Computed values

Calculations on an O atom (bonded to 2 In and 1 Ga; 3.60 Å from the defect) at interstitial H (charge -1; as H on metal; nearest metals Zn at 1.7 Å, In at 2.1 Å, Zn at 2.9 Å, Ga at 3.0 Å and In at 3.2 Å) in amorphous InGaZnO₄ with LAK on r2SCAN geometries (remark: such values missed their lab check; a learned potential made the glass; usually not the lowest form at this charge; includes a lasting rearrangement of the glass) yield a ¹⁷O QCC (C_Q) of 4.30 MHz.

With LAK on r2SCAN geometries, we obtain for an O atom (bonded to 1 In and 2 Ga; 2.35 Å from the defect) at an O vacancy holding one H (charge -1; as H on metal; the missing O was bonded to 1 In and 2 Ga; nearest metals Ga at 1.6 Å, Ga at 2.2 Å, In at 2.5 Å, Ga at 2.7 Å and Ga at 3.5 Å) in non-crystalline In–Ga–Zn oxide with [In]:[Ga]:[Zn] = 2:3:1 (remark: such values missed their lab check; a learned potential made the glass; it may ionize in a larger cell; metals trap two of the electrons, and in HSE06 such forms are almost never as stable as charge +1) a ¹⁷O QCC (C_Q) of 5.21 MHz.

With LAK on r2SCAN geometries, we obtain for an O atom (bonded to 3 Ga; 3.74 Å from the defect) at interstitial H (charge -1; as a hydroxyl; nearest metals Ga at 2.6 Å, Ga at 2.6 Å, In at 2.8 Å, Ga at 3.1 Å and Ga at 3.1 Å) in a-In-Ga-O (cation ratio In:Ga = 1:5) (remark: such values missed their lab check; a learned potential made the glass; metals trap two of the electrons, and in HSE06 such forms are almost never as stable as charge +1) a ¹⁷O QCC (C_Q) of 3.50 MHz.

With r2SCAN, we obtain for an O atom (bonded to 1 In, 1 Ga and 1 Zn at 1.80 to 2.08 Å) in non-crystalline In–Ga–Zn oxide with [In]:[Ga]:[Zn] = 2:2:1 (sample 8, generated by quenching, no defect introduced) (remark: such values missed their lab check; a learned potential made the glass) a ¹⁷O QCC (C_Q) of 5.08 MHz and an EFG asymmetry parameter η of 0.59.

With HSE06 on r2SCAN geometries, we obtain for an O atom (bonded to 3 In; to 3 In and 1 Zn without the defect; 3.92 Å from the defect) at an O vacancy holding two H (charge 0; as two H on metals; the missing O was bonded to 3 In and 1 Zn; nearest metals In at 2.1 Å, In at 2.1 Å, In at 2.1 Å, In at 3.3 Å and In at 3.8 Å) in amorphous In-Ga-Zn oxide (In:Ga:Zn = 4:1:1) (remark: such values missed their lab check; a learned potential made the glass; includes a lasting rearrangement of the glass) a ¹⁷O QCC (C_Q) of 5.12 MHz.

Calculations on an O atom (bonded to 1 In, 1 Ga and 2 Zn; 3.75 Å from the defect) at interstitial H (charge +1; as a hydroxyl; nearest metals Zn at 2.5 Å, Zn at 2.5 Å, In at 2.7 Å, Zn at 2.7 Å and In at 3.0 Å) in non-crystalline In–Ga–Zn oxide with [In]:[Ga]:[Zn] = 2:1:3 with r2SCAN (remark: such values missed their lab check; a learned potential made the glass) yield a ¹⁷O QCC (C_Q) of 2.27 MHz and an EFG asymmetry parameter η of 0.87.

With LAK on r2SCAN geometries, we obtain for an O atom (bonded to 1 In and 3 Zn; 2.54 Å from the defect) at interstitial H (charge -1; as H on metal; nearest metals Zn at 1.6 Å, In at 2.1 Å, Zn at 2.6 Å, Zn at 2.7 Å and Zn at 3.1 Å) in non-crystalline In–Ga–Zn oxide with [In]:[Ga]:[Zn] = 3:1:2 (remark: such values missed their lab check; a learned potential made the glass; usually not the lowest form at this charge) a ¹⁷O QCC (C_Q) of -1.48 MHz.

With HSE06 on r2SCAN geometries, we obtain for an O atom (bonded to 2 Ga and 1 Zn; 3.33 Å from the defect) at an O vacancy holding one H (charge +1; as H on metal; the missing O was bonded to 1 Ga and 3 Zn; nearest metals Zn at 1.7 Å, Zn at 1.8 Å, Zn at 2.6 Å, Ga at 3.2 Å and Ga at 3.2 Å) in a-Ga-Zn-O (cation ratio Ga:Zn = 1:1) (remark: such values missed their lab check; a learned potential made the glass; includes a lasting rearrangement of the glass) a ¹⁷O QCC (C_Q) of 6.77 MHz.

With HSE06 on r2SCAN geometries, we obtain for an O atom (of a hydroxyl; neighbours Zn at 2.06 Å (which has 5 O), Ga at 2.08 Å (5 O), In at 2.12 Å (6 O); H at 0.997 Å; 1.0 Å from the defect) at interstitial H (charge +1; as a hydroxyl; nearest metals Zn at 2.5 Å, Ga at 2.5 Å, In at 2.6 Å, Ga at 2.7 Å and In at 2.8 Å) in non-crystalline In–Ga–Zn oxide with [In]:[Ga]:[Zn] = 2:1:1 (remark: such values missed their lab check; a learned potential made the glass) a ¹⁷O QCC (C_Q) of -4.34 MHz and an EFG asymmetry parameter η of 0.22.

With r2SCAN, we obtain for an O atom (bonded to 2 In and 1 Ga; 3.45 Å from the defect) at an O vacancy holding two H (charge +2; as one H on metal and a hydroxyl; the missing O was bonded to 2 In, 1 Ga and 1 Zn; nearest metals Ga at 1.7 Å, In at 2.2 Å, Zn at 2.6 Å, In at 2.7 Å and Ga at 3.7 Å) in non-crystalline In–Ga–Zn oxide with [In]:[Ga]:[Zn] = 1:3:2 (remark: such values missed their lab check; a learned potential made the glass) a ¹⁷O QCC (C_Q) of 4.71 MHz and an EFG asymmetry parameter η of 0.23.

Calculations on an O atom (bonded to 1 In and 2 Zn; to 1 In and 3 Zn without the defect; 3.58 Å from the defect) at an O vacancy (charge 0; the missing O was bonded to 1 Ga and 3 Zn; nearest metals Zn at 1.5 Å, Zn at 1.6 Å, Zn at 1.9 Å, Ga at 2.6 Å and Zn at 3.1 Å) in non-crystalline In–Ga–Zn oxide with [In]:[Ga]:[Zn] = 1:3:6 with HSE06 on r2SCAN geometries (remark: such values missed their lab check; a learned potential made the glass; includes a lasting rearrangement of the glass) yield a ¹⁷O QCC (C_Q) of 4.41 MHz.

With r2SCAN with semicore states, we obtain for an O atom (bonded to 1 In, 1 Ga and 2 Zn at 1.97 to 2.15 Å) in amorphous In-Ga-Zn oxide (In:Ga:Zn = 4:2:3) (defect-free, quenched sample 2) (remark: such values missed their lab check; a learned potential made the glass) a ¹⁷O QCC (C_Q) of 3.91 MHz.

With r2SCAN, we obtain for an O atom (bonded to 3 In and 1 Zn; 3.23 Å from the defect) at an O vacancy (charge +2; the missing O was bonded to 3 In and 1 Zn; nearest metals Zn at 2.1 Å, In at 2.5 Å, In at 2.8 Å, In at 2.9 Å and Zn at 3.2 Å) in amorphous In-Ga-Zn oxide (In:Ga:Zn = 5:1:3) (remark: such values missed their lab check; a learned potential made the glass; includes a lasting rearrangement of the glass) a ¹⁷O QCC (C_Q) of -2.50 MHz and an EFG asymmetry parameter η of 0.67.

Calculations on an O atom (bonded to 2 In, 1 Ga and 1 Zn; 3.21 Å from the defect) at interstitial H (charge -1; as H on metal; nearest metals In at 1.9 Å, In at 2.0 Å, Zn at 3.1 Å, Zn at 3.3 Å and Zn at 3.5 Å) in non-crystalline In–Ga–Zn oxide with [In]:[Ga]:[Zn] = 2:1:2 with HSE06 on r2SCAN geometries (remark: such values missed their lab check; a learned potential made the glass; usually not the lowest form at this charge; includes a lasting rearrangement of the glass) yield a ¹⁷O QCC (C_Q) of -1.87 MHz.

With r2SCAN, we obtain for an O atom (bonded to 3 In and 1 Zn at 1.96 to 2.30 Å) in non-crystalline In–Ga–Zn oxide with [In]:[Ga]:[Zn] = 1:1:2 (sample 5, generated by quenching, no defect introduced) (remark: such values missed their lab check; a learned potential made the glass) a ¹⁷O QCC (C_Q) of -1.94 MHz and an EFG asymmetry parameter η of 0.70.

Calculations on an O atom (bonded to 4 Zn at 1.90 to 2.05 Å) in a-In-Zn-O (cation ratio In:Zn = 1:3) (sample 4, generated by quenching, no defect introduced) with HSE06 on r2SCAN geometries (remark: such values missed their lab check; a learned potential made the glass) yield a ¹⁷O QCC (C_Q) of 1.72 MHz.

With LAK on r2SCAN geometries, we obtain for an O atom (neighbours Ga at 1.79 Å (which has 4 O), Ga at 1.82 Å (5 O); 3.53 Å from the defect) at an O vacancy holding one H (charge -1; as H on metal; the missing O was bonded to 2 Ga and 2 Zn; nearest metals Ga at 1.1 Å, Ga at 1.7 Å, Zn at 2.5 Å, Ga at 3.2 Å and Zn at 3.4 Å) in a-Ga-Zn-O (cation ratio Ga:Zn = 2:1) (remark: such values missed their lab check; a learned potential made the glass; metals trap two of the electrons, and in HSE06 such forms are almost never as stable as charge +1; includes a lasting rearrangement of the glass) a ¹⁷O QCC (C_Q) of -4.32 MHz and an EFG asymmetry parameter η of 0.78.

With HSE06 on r2SCAN geometries, we obtain for an O atom (bonded to 2 Ga and 1 Zn; 3.18 Å from the defect) at an O vacancy (charge +2; the missing O was bonded to 1 In and 2 Ga; nearest metals Ga at 2.4 Å, In at 2.5 Å, Ga at 2.9 Å, Ga at 2.9 Å and Ga at 3.3 Å) in non-crystalline In–Ga–Zn oxide with [In]:[Ga]:[Zn] = 1:4:1 (remark: such values missed their lab check; a learned potential made the glass) a ¹⁷O QCC (C_Q) of 6.11 MHz.

With r2SCAN, we obtain for an O atom (bonded to 2 In and 1 Ga; to 2 In and 2 Ga without the defect; 3.36 Å from the defect) at interstitial H (charge -1; as a hydroxyl; nearest metals Ga at 2.4 Å, Ga at 2.5 Å, Ga at 2.5 Å, Ga at 2.8 Å and In at 2.9 Å) in amorphous In-Ga oxide (In:Ga = 1:1) (remark: such values missed their lab check; a learned potential made the glass; it may ionize in a larger cell; metals trap two of the electrons, and in HSE06 such forms are almost never as stable as charge +1; includes a lasting rearrangement of the glass) a ¹⁷O QCC (C_Q) of 3.83 MHz and an EFG asymmetry parameter η of 0.51.

With LAK on r2SCAN geometries, we obtain for an O atom (bonded to 1 In and 3 Zn at 1.96 to 2.09 Å) in a-In-Zn-O (cation ratio In:Zn = 1:5) (sample 1, generated by quenching, no defect introduced) (remark: such values missed their lab check; a learned potential made the glass) a ¹⁷O QCC (C_Q) of -1.82 MHz.

Calculations on an O atom (bonded to 1 Ga and 2 Zn; 2.92 Å from the defect) at an O vacancy (charge 0; the missing O was bonded to 2 Ga and 1 Zn; nearest metals Ga at 1.5 Å, Ga at 1.6 Å, Zn at 2.0 Å, Zn at 2.7 Å and Zn at 3.6 Å) in amorphous Ga-Zn oxide (Ga:Zn = 1:2) with r2SCAN (remark: such values missed their lab check; a learned potential made the glass) yield a ¹⁷O QCC (C_Q) of 5.31 MHz and an EFG asymmetry parameter η of 0.32.